crystal & space group & case & functional & remark & result \\
\hline
tetragonal Ga$_2$PAs & P-4m2 & +1% biaxial strain in the (100) plane, other dimensions held & DFT-PBEsol & - & m$_h$* (harmonic average over directions) 0.129 m_e; ΔE vs. the undeformed cell 2.473 meV/atom; mean in-plane normal stress in the tension-positive convention 1.817 GPa \\
LuInTa2O8 & P2 & +1.5% biaxial strain in the (001) plane & rSCAN & doubtful & m$_h$* (harmonic average over directions) 1.700 m_e \\